Calculations on the (010) surface of Al2AsP [Pmc21, No. 26] (13.6 Å thick) with DFT (PBEsol) yield an ionization energy of 5.4 eV.